First-principles data

DFT-PBEsol gives cerium thorium oxide (CeThO₄) in R3̄m a formation energy of -3.72 eV per atom. DFT-r2SCAN gives cobalt gold germanide (Co₁₈Au₂₀Ge₃) in P3̄ a formation energy of 0.05 eV per atom.